Crystal	Case	Theory	Remark	Free-surface segregation energy, ΔE$_{seg}$^FS, relative to substitutional solute in bulk Ir, for the lowest-energy site on either fracture surface (negative = segregation favored) [eV]
Mo solute at the Σ9(114)[1$\bar{1}$0] STGB in fcc Ir	one solute atom per 1.25 nm²	r²SCAN	not checked against measurements; the parted cell's thin grains changed as it relaxed	-0.38